Simulation summary

dehydrated a-SiO2 (1.4 free OH nm⁻², strained and exposed Si), PH3 adsorbed, cell footprint 1.45 nm²
functional: rev-vdW-DF2//r²SCAN+rVV10
remark: not checked against measurements; one patch of a glass that a learned potential made; the slab has a lower form
adsorption energy of the intact molecule, negative when bound: -0.61 eV

clean Ru(0001), pivalic acid adsorbed, cell footprint 1.01 nm²
functional: optB88-vdW//r²SCAN+rVV10
remark: not checked against measurements
adsorption energy of the intact molecule, negative when bound: -1.12 eV

amorphous Si3N4 with 4.3 NH2 and 4.3 NH per nm², HfCl4 adsorbed on a full inhibitor layer of HCOOH (bound by HCOOH + NH2* → CHO2* + NH3; 4.3 per nm²), less one molecule per cell,, 1.16 nm² cell
functional: HSE06-D3(BJ)//r²SCAN+rVV10
remark: not checked against measurements; one patch of a glass that a learned potential made; the slab has a lower form
adsorption energy of the intact molecule, negative when bound: -1.54 eV

clean W(110), isopropoxodimethylaluminium adsorbed on a full inhibitor layer of aniline (bound by aniline → C6H6N* + ½ H2; 2.0 per nm²), less one molecule per cell,, cell footprint 1.48 nm²
functional: r²SCAN+rVV10
remark: not checked against measurements
adsorption energy of the intact molecule, negative when bound: -2.71 eV

aminated m-HfO2(001) (3.8 μ-NH2 and 3.8 μ-OH per nm²), aniline adsorbed, cell footprint 1.06 nm²
functional: ωB97M-V//r²SCAN+rVV10
remark: not checked against measurements; the slab has a lower form
adsorption energy of the intact molecule, negative when bound: -1.11 eV

a-Al2O3 (7.2 OH/nm²), Mo(CO)6 adsorbed on a full inhibitor layer of isopropanol (bound by iPrOH + OH* → C3H7O* + H2O; 3.6 per nm²), less one molecule per cell,, cell footprint 1.11 nm²
functional: rev-vdW-DF2//r²SCAN+rVV10
remark: not checked against measurements; one patch of a glass that a learned potential made; the slab has a lower form
adsorption energy of the intact molecule, negative when bound: -0.49 eV